DFT results

r2SCANh predicts that rhombohedral Bi$_{2}$GaScO$_{6}$ in No. 146 (remark: doubtful: it includes the strain energy of another functional's geometry) has an energy relative to the composition-weighted average of ScBiO$_{3}$ and GaBiO$_{3}$ in their R3c forms of 1.536 meV per atom.